Calculated properties

crystal; symmetry; functional; calculated band gap [eV]; expt.
TiSn₄O₁₀; P-1; r2SCAN meta-GGA; 2.61; -
Cr₂ReO₆; P4₂/mnm; r²SCAN+U; 0.34; -
Y₇Pt₃; P6₃mc; r2SCAN meta-GGA; 0.00; band gap = 0 eV (D10_2, a metal, no gap)
uranyl hydroxide; Cmce; r²SCAN+rVV10; 2.17; -
ZnNiF6; R-3; r²SCAN+U; 2.10; -
Ti₂O(PO₄)₂; P-1; r2SCAN meta-GGA; 3.51; -
Ag₆IrF₁₂; R-3; r2SCAN meta-GGA; 0.00; -
Y2Ge2O7; C2/m; r2SCAN meta-GGA; 4.77; -